Simulation summary

Hf2 Nb1 Rh6 Zn3 (space group Immm) / WC (remark: doubtful: it includes the strain energy of another functional's geometry) / energy of mixing from HfRh2Zn and NbRh2Zn in the Fm-3m structure -3.890 meV/atom